formula; symmetry; method; net magnetic moment [μB/atom]
CdFeCl14; P1; r²SCAN+rVV10; 0.00
Ag2TiIn; Fm-3m; r2SCAN; 0.00
Mg14FeVO16; Pmmm; r²SCAN+U; 0.00
K2MgNp2Se6; C2/m; r²SCAN+rVV10; 0.00